First-principles data

YSc3CNS2 [C2/m] / DFT-LDA (remark: doubtful: it includes the strain energy of another functional's geometry) / energy of mixing from Y4CNS2 and Sc4CNS2 in the P2/m structure: 43.22 meV/atom